Computed values

At the PBEsol+DMFT level, a neutral Au-on-Ni antisite defect in AuNiBi2 [P-3m1, no. 164] (36-atom simulation cell) shows a maximum long-time d-shell magnetic moment in the paramagnetic phase of 0.058 Bohr magnetons and a largest instantaneous d-shell moment m_inst of 0.954 Bohr magnetons.
At the PBEsol+DMFT level, Lu incorporated on the Sc sublattice in ScVFe4 [F-43m, no. 216] (1 out of 4) shows a maximum long-time d-shell magnetic moment in the paramagnetic phase of 1.103 Bohr magnetons and a largest instantaneous d-shell moment m_inst of 2.237 Bohr magnetons.
According to PBEsol+DMFT, Mo incorporated on the Ni sublattice in L12 MnNi3 [Pm-3m, no. 221] (dopant: Mo, 16.7%) has a maximum long-time d-shell magnetic moment in the paramagnetic phase of 2.793 Bohr magnetons and a largest instantaneous d-shell moment m_inst of 3.162 Bohr magnetons.
At the PBEsol+DMFT level, a (0001)-cut slab of elemental iron (with a thickness of about 8 Å) shows a maximum long-time d-shell magnetic moment in the paramagnetic phase of 0.993 Bohr magnetons, a largest instantaneous d-shell moment m_inst of 2.102 Bohr magnetons and a quasiparticle mass renormalization of 2.009.